Computed values

Task: estimate the DFT (r2SCAN) result for ThPb (space group P-6m2, no. 187).
Answer: ΔE_f -0.21 eV/atom

Q: What does DFT-PBE give for Th2TeI2 (space group R-3m, no. 166)?
A: The ΔE_f is -1.04 eV/atom.